Calculated properties

Cl_Si at the (131) twin boundary in C54 TiSi2, substituting on the most compressed Si site, one solute atom per 0.73 nm², with a the shortest axis and c the longest by r²SCAN (remark: not checked against measurements) => segregation energy E_seg (zero: solute substituting in bulk TiSi2, negative: bound) 0.08 eV